DFT results

Within PBE0-D3(BJ), the gas-phase reaction Be(OEt)2 → Be(OEt) + OEt is found to have a Be-L bond length in the reactant (L = leaving ligand, bound through O) of 1.413 Å, a total Wiberg-Mayer bond index to the leaving ligand of 0.44, a relaxed force constant of the breaking bond of 408 N/m, a Bader charge of the leaving ligand in the reactant of -0.86 e and an electronic dissociation energy with fragments kept at their geometries in the reactant of 507 kJ mol⁻¹.

Within PBE0-D3(BJ), the gas-phase reaction Be(OtBu)2 → Be(OtBu) + OtBu is found to have a Be-L bond length in the reactant (L = leaving ligand, bound through O) of 1.416 Å, a total Wiberg-Mayer bond index to the leaving ligand of 0.44, a relaxed force constant of the breaking bond of 404 N/m, a Bader charge of the leaving ligand in the reactant of -0.86 e and an electronic dissociation energy with fragments kept at their geometries in the reactant of 514 kJ mol⁻¹.